Simulation summary

* SrTiO₃(001) (tetragonal, SrO-terminated), bare before adsorption of 2.5 HCl per nm², 1.21 nm² cell: r2SCAN+rVV10 (remark: from a provisional projection) mean H-O ICOHP (added H bonded to 1 O) -9.33 eV, mean H-O bond order ICOBI (added H bonded to 1 O) 0.72
* grain boundary diffusion of Fe along the Σ7 (321)[1̄11] symmetric tilt boundary in fcc Al: DFT-PBEsol (remark: the same calculation in r2SCAN missed its lab check; metastable, as the host can rebuild around the defect) activation energy in the easiest direction minus the bulk's -0.86 eV, activation energy in the easiest direction minus the bulk's, plus the segregation energy -1.86 eV
* the reaction MoO2Cl2* → MoOCl2* + O* on Mo(321) precovered with 5.4 Si per nm², 1.11 nm² cell: optB88-vdW//rev-vdW-DF2 (remark: the same calculation in rev-vdW-DF2 missed its lab check on clean surfaces' barriers; it may split as it lands) activation barrier from the adsorbed reactant 0.35 eV
* Ge(111), with one H on each top Ge atom, etch step (*Ge)GeH2Cl → *GeH + GeHCl(g) (GeHCl leaving), 1.25 nm² cell: HSE06-D3(BJ)//r2SCAN+rVV10 (remark: its k-points omit Γ, so the gap may be too wide) computed gap of the thin slab with its surface states (before the step) 1.82 eV, highest occupied level of the slab (before the step, relative to vacuum) -5.11 eV, lowest unoccupied level of the slab (before the step, relative to vacuum) -3.29 eV, computed gap of the thin slab with its surface states (after the step, with any gaseous product gone) 1.82 eV, highest occupied level of the slab (after the step, with any gaseous product gone, relative to vacuum) -4.87 eV, lowest unoccupied level of the slab (after the step, with any gaseous product gone, relative to vacuum) -3.05 eV